Compound	Case	Theory	Remark	Result
bare rutile TiO₂(110)	ordered monolayer of the thiol C11H24S (R-SH → RS* + H*, R = undecyl, H* on a surface anion)	rev-vdW-DF2	this kind of calculation missed its lab check; sensitive to the slab's thickness; at one density or more, not every molecule is bonded to the surface; at one density or more, protons moved, so the layer isn't quite the equation's product	surface density that minimises the energy per adsorbed molecule (2.61, 3.49 and 5.23 compared) 2.61 molecules/nm²
amorphous indium gallium zinc oxide with an atomic ratio of In:Ga:Zn = 1:4:1	Ga atom (bonded to 4 O; 2.64 Å from the defect) at an O vacancy holding two H (charge +2; as one H on metal and a hydroxyl; the missing O was bonded to 2 Ga and 1 Zn; nearest metals Ga at 1.9 Å, Ga at 2.2 Å, Zn at 2.6 Å, Ga at 3.0 Å and Ga at 3.6 Å)	DFT (r2SCAN)	not checked against measurements; a learned potential made the glass; without the cell's charged background, about 0.2 eV higher per unit of positive charge; with the core hole its sign may differ	initial-state Ga 1s core-level binding energy shift relative to the Ga average in the defect-free film -0.13 eV; Ga 1s binding energy shift without final-state effects, relative to the same atom in the absence of the defect 0.20 eV